Hf$_{3}$Ta$_{3}$NbC$_{7}$ [I4mm]; r2SCAN; lattice parameter along the a axis 3.210 Å; c lattice constant 31.70 Å
La4Pd3Ag [Pmm2]; r2SCAN; lattice parameter along the a axis 4.005 Å; unit-cell edge length b 4.767 Å; c lattice constant 11.07 Å
Ti3NiGe2Si2 [Pm], Mo substituting for Ti (6-fold site), 1 in 12; r2SCAN; lattice parameter along the a axis 4.910 Å; unit-cell edge length b 3.613 Å; c lattice constant 6.818 Å; mean dopant–neighbour distance over the 6 closest atoms 2.545 Å; volumetric strain based on volume per atom -0.593 %
Cd$_{2}$ZnS$_{2}$Se [Cm]; r2SCAN; lattice parameter along the a axis 21.37 Å; unit-cell edge length b 4.076 Å; c lattice constant 7.125 Å
IrPd$_{2}$Te$_{6}$ [P$\bar{3}$1m]; r2SCAN; lattice parameter along the a axis 6.994 Å; c lattice constant 5.328 Å
TiCrC [P$\bar{6}$2m], N substitutional on C ($\mathrm{N_{C}}$) (9-fold site), 1 of 9 replaced; PBEsol; lattice parameter along the a axis 5.838 Å; c lattice constant 2.987 Å; mean dopant–neighbour distance over the 9 closest atoms 2.284 Å; volumetric strain based on volume per atom -0.616 %
D022 VAl3 [I4/mmm], La substituting for V, 1 in 9; PBEsol; lattice parameter along the a axis 3.796 Å; c lattice constant 8.409 Å; mean dopant–neighbour distance over the 12 closest atoms 2.900 Å; volumetric strain based on volume per atom 5.121 %
Ta$_{4}$N$_{5}$ [I4/m], Fe substitutional on Ta ($\mathrm{Fe_{Ta}}$), 1 of 16 replaced; r2SCAN; lattice parameter along the a axis 6.861 Å; c lattice constant 4.255 Å; mean dopant–neighbour distance over the 6 closest atoms 2.199 Å; volumetric strain based on volume per atom -0.344 %
Ca3Mg2Au3 [P-31m]; r2SCAN; lattice parameter along the a axis 8.583 Å; c lattice constant 5.988 Å
TiMo$_{5}$Al$_{2}$ [R$\bar{3}$m], Zn substitutional on Al ($\mathrm{Zn_{Al}}$), 1 of 8 replaced; r2SCAN; lattice parameter along the a axis 4.430 Å; c lattice constant 21.69 Å; mean dopant–neighbour distance over the 14 closest atoms 2.892 Å; volumetric strain based on volume per atom -0.167 %
α-GeTe [R3m], Zn substituting for Ge, 1 in 16; r2SCAN; lattice parameter along the a axis 4.186 Å; c lattice constant 11.19 Å; mean dopant–neighbour distance over the 6 closest atoms 3.222 Å; volumetric strain based on volume per atom 0.808 %
In$_{3}$Ga$_{4}$P$_{4}$As$_{3}$ [R3m]; r2SCAN; lattice parameter along the a axis 4.054 Å; c lattice constant 69.84 Å
Cr$_{2}$HfZrN$_{4}$ [R3m], C substitutional on N ($\mathrm{C_{N}}$) (site 4 of 8), x_C = 12.5%; PBEsol; lattice parameter along the a axis 3.121 Å; c lattice constant 57.10 Å; mean dopant–neighbour distance over the 6 closest atoms 2.073 Å; volumetric strain based on volume per atom 0.106 %
ZnGa$_{2}$SnN$_{4}$ [I$\bar{4}$]; r2SCAN; lattice parameter along the a axis 4.638 Å; c lattice constant 9.192 Å
TeAsI [P2$_{1}$/m]; r2SCAN+D3(BJ); lattice parameter along the a axis 6.900 Å; unit-cell edge length b 4.048 Å; c lattice constant 7.082 Å
MgCd$_{3}$Hg$_{3}$S$_{7}$ [Cm], Au substitutional on Hg ($\mathrm{Au_{Hg}}$) (site 3 of 3), x_Au = 16.7%; r2SCAN; lattice parameter along the a axis 18.09 Å; unit-cell edge length b 4.120 Å; c lattice constant 10.11 Å; mean dopant–neighbour distance over the 4 closest atoms 2.535 Å; volumetric strain based on volume per atom -1.219 %
TiNb$_{2}$N$_{3}$ [P$\bar{6}$m2]; r2SCAN; lattice parameter along the a axis 2.959 Å; c lattice constant 16.29 Å
Cd$_{2}$HgZnSe$_{4}$ [Amm2], In substitutional on Cd ($\mathrm{In_{Cd}}$), 1 of 8 replaced; r2SCAN; lattice parameter along the a axis 4.274 Å; unit-cell edge length b 8.574 Å; c lattice constant 12.10 Å; mean dopant–neighbour distance over the 4 closest atoms 2.647 Å; volumetric strain based on volume per atom 1.236 %
Ni$_{4}$Cu$_{3}$ [I4/mmm]; r2SCAN; lattice parameter along the a axis 2.486 Å; c lattice constant 24.67 Å; density 9.264 g cm⁻³; average distance from each atom to its closest neighbor 2.449 Å; mean interatomic distance between copper and its 12 nearest neighbouring atoms 2.509 Å
D019 MoCo$_{3}$ [P6$_{3}$/mmc]; PBEsol; lattice parameter along the a axis 5.035 Å; c lattice constant 4.029 Å [experiment: a = 5.13, c = 4.119 Å (κ, MgCd3 type)]
2H-chromium disulfide [P6$_{3}$/mmc], Al substitutional on Cr ($\mathrm{Al_{Cr}}$), 1 of 8 replaced; rVV10; lattice parameter along the a axis 3.138 Å; c lattice constant 12.09 Å; mean dopant–neighbour distance over the 6 closest atoms 2.390 Å; volumetric strain based on volume per atom 2.215 %
Ga$_{8}$Te$_{2}$Se$_{5}$S [P1], Bi substitutional on Te ($\mathrm{Bi_{Te}}$) (site 2 of 2), 1 of 4 replaced; r2SCAN+D3(BJ); lattice parameter along the a axis 3.801 Å; unit-cell edge length b 6.556 Å; c lattice constant 16.86 Å; mean dopant–neighbour distance over the 3 closest atoms 2.712 Å; volumetric strain based on volume per atom -0.272 %
anti-B-sesquioxide-type Mg3N2 [C2/m]; r2SCAN; lattice parameter along the a axis 13.24 Å; unit-cell edge length b 3.284 Å; c lattice constant 8.076 Å; density 2.914 g cm⁻³; average distance from each atom to its closest neighbor 2.086 Å; β angle of the conventional unit cell 100.7 degrees [experiment: Mg3N2 (cubic, Ia-3): density = 2.71 g/cm³ (298 K)]
MnPd$_{9}$Au$_{2}$ [P4/mmm], Zn substitutional on Au ($\mathrm{Zn_{Au}}$), 1 of 4 replaced; r2SCAN; lattice parameter along the a axis 3.918 Å; c lattice constant 11.84 Å; mean dopant–neighbour distance over the 12 closest atoms 2.762 Å; volumetric strain based on volume per atom -1.112 %